the reaction Sc(CH3C(O)CHC(CH2)O)* → Sc* + CH3C(O)CHC(CH2)O* on Al/Sc-terminated Al3Sc(111) | harmonic transition-state theory on RPBE//rev-vdW-DF2 (remark: the saddle has no imaginary mode on a rigid slab; DFT didn't follow the whole path) | log10(k$_{f}$/s⁻¹) at 200 °C -11.0 | log10(k$_{f}$/s⁻¹) at 300 °C -6.9 | log10(k$_{f}$/s⁻¹) at 400 °C -4.1 | log10 of the reverse rate coefficient in s⁻¹ per surface site at 300 °C, for unit coverages of the reacting species 7.3
bare W(110), reaction C6H6N* + H2 → aniline + H* at a full inhibitor layer of aniline (bound by aniline → C6H6N* + ½ H2; 2.0 per nm²), 1.48 nm² cell | rev-vdW-DF2//r2SCAN+rVV10 (remark: r2SCAN+rVV10 missed its lab check on layers' densities and losses; a barrierless path may exist; includes a rearrangement of the surface; the adsorbed molecule has a nearly broken bond; the saddle covers only part of the step) | activation barrier from the adsorbed state 0.20 eV
amorphous indium-zinc oxide (1:1 In:Zn), O atom (bonded to 2 In and 2 Zn at 2.02 to 2.34 Å), defect-free, melt-quenched sample 3 | HSE06 on r2SCAN geometries (remark: such values missed their lab check; a learned potential made the glass) | ¹⁷O quadrupolar coupling constant C_Q -2.79 MHz
one Ta atom on free-standing monolayer 1T-PtS2 with two S vacancies, one in each face and as close as they can be, where it lands | r2SCAN+rVV10 (remark: this method missed its lab check) | atom-to-midplane distance of the sheet 1.25 Å
gaseous Si(iPr)Cl3⁻, doublet, anion of: trichloro(isopropyl)silane | ωB97X-D3(BJ) | widest Cl–Si–Cl angle 156 °
AlH(CH$_{3}$)$_{2}$···CH$_{3}$OH precursor complex on the gas-phase protolysis pathway to AlH(CH$_{3}$O)(CH$_{3}$) + CH$_{4}$, spin multiplicity 1 | ωB97M-V//ωB97X-D3(BJ) (remark: not checked against measurements) | enthalpy change from the free reactants at 298 K -83.3 kJ/mol
Cl-terminated Si$_{0.5}$Ge$_{0.5}$(100)-(2×1) (one Cl per dimer atom), one impact of a neutral 25 eV Ar atom, incident along the normal, aimed at a point 0.1 Å from the highest atom, which is Cl, on a line that passes 0.10 Å from Cl 2.0 Å above the top and 0.75 Å from Ge at the top, slab at 0 K, depths below the host's highest atom, negative above it | r2SCAN molecular dynamics (remark: one trajectory, not a mean) | projectile depth in the 63.9 fs snapshot -3.78 Å | projectile depth in the 87.5 fs snapshot -4.35 Å
Ni3Si [Pm-3m], F trapped at a vacancy of Ni, F next to 1 Si and 2 Ni, including the vacancy's formation, F taken from F2 gas, removed Ni referred to the pure element | r2SCAN meta-GGA (remark: not checked against measurements) | solution energy without ZPE correction 1.04 eV | solution energy E$_{sol}$ including zero-point energy 1.06 eV
tetragonal (P42/nmc) ZrO2 with Y on 12.5% of the cation sites and compensating vacancies on 3.12% of the O sites, with the dopants filling adjacent cation planes in turn, normal to the polar phase's b axis, stress-free, Zr28Y4O62 cell | r2SCAN+rVV10 | volume per cation site 33.98 Å³
monoclinic HfO2 [P21/c], N on O's site, on the O site with 3 Hf neighbours at a mean 2.08 Å, net spin 1 μB at charge +4 and 0 μB at charge +3, in a metastable form at charge +4 | r2SCAN meta-GGA (remark: it has rearranged away from the named sites; one charge is never the lowest (negative U); the host also self-traps holes; from an extrapolated curve; such barriers missed their lab check, and real ones can be far lower) | Marcus activation energy for hole capture by the defect in charge state +3 0.13 eV
cerium-doped HfO$_{2}$, monoclinic P21/c polymorph, 6.25% cation-site doping, on a (001) polar-phase template at -1% epitaxial strain, in its own energetically favored orientation, one Hf$_{30}$Ce$_{2}$O$_{64}$ quasirandom configuration | r2SCAN+rVV10 (remark: not checked against measurements) | ε$_{r}$^S (static, mean) 17.8 | ε$_{⊥}$ at constant strain (long axis ∥ film normal, twofold axis in the film plane) 15.4 | tr(ε$_{∞}$)/3 4.74 | lowest principal static dielectric constant at constant strain 14.9 | intermediate principal clamped static permittivity ε^S 18.7 | maximum principal static dielectric constant, strain-clamped 19.7
acid dissociation [Cu(C$_{2}$H$_{3}$O$_{2}$)(H$_{2}$O)] ⇌ [Cu(C$_{2}$H$_{3}$O$_{2}$)(OH)]⁻ + H⁺ in water, ligand, in any protonation state: acetate | ωB97M-V/C-PCM//B3LYP-D4 with no outer waters and a literature proton hydration energy (remark: the same calculation in ωB97M-V/SMD missed its lab check) | acid dissociation exponent at 25 °C 8.4
low-density a-InGaZnO$_{4}$ (ρ = 5.53 g/cm³), O atom (bonded to 1 In, 1 Ga and 1 Zn; 3.65 Å from the defect) at an O vacancy (charge +2; the missing O was bonded to 1 Ga and 2 Zn; nearest metals Zn at 2.3 Å, Ga at 2.3 Å, Ga at 3.0 Å, Zn at 3.2 Å and Ga at 3.8 Å) | LAK on r2SCAN geometries (remark: such values missed their lab check; a learned potential made the glass; includes a lasting rearrangement of the glass) | ¹⁷O quadrupolar coupling constant C_Q 3.50 MHz
Cu3/(OH + H)/Si(100)-(2×1) (one pair on each dimer, all OH on the same side of the row), minimum-energy configuration found, non-reacted with the surface | r2SCAN+rVV10 (remark: this method missed its lab check; an atom lies within the surface; includes the cost of raising sunken adatoms to the surface; rests on an intact structure that is metastable against reacting with the surface; the flat form isn't level) | energy per atom to break the cluster up completely into isolated adatoms on the surface 0.36 eV | dissociation energy for loss of one atom as an isolated adatom 0.59 eV
non-crystalline In–Ga–Zn oxide with [In]:[Ga]:[Zn] = 10:1:1, In atom (bonded to 6 O; 3.82 Å from the defect) at an O vacancy holding two H (charge 0; as two H on metals; the missing O was bonded to 3 In and 1 Zn; nearest metals In at 2.1 Å, In at 2.2 Å, Zn at 2.3 Å, In at 3.1 Å and In at 3.2 Å) | LAK on r2SCAN geometries (remark: such values missed their lab check, which had only other elements; a learned potential made the glass) | ¹¹⁵In quadrupole coupling C_Q (eQV_zz/h) -224 MHz
the gas-phase dissociative ionization e⁻ + SbH2(NCO) → SbH(NCO) + H⁺ + 2 e⁻ | PBE0-D3(BJ)//ωB97X-D3(BJ) (remark: not checked against measurements) | E$_{th}$ (thermochemical, 0 K) 16.24 eV